First-principles data

Calculations on 8H-SiC [P63mc] with r²SCAN yield a powder d of 6.14 pm/V, a largest d with pump and harmonic polarised alike of 11.2 pm/V and a Miller ratio of 0.035 pm/V.

Calculations on BaZnBi<sub>2</sub> [No. 139] with HSE06 + spin-orbit coupling yield a undoped Seebeck coefficient with scattering by density of states (300 K) of 41 μV/K, a undoped Seebeck coefficient with scattering by density of states (600 K) of 25 μV/K and a undoped Seebeck coefficient with scattering by density of states (900 K) of -6 μV/K.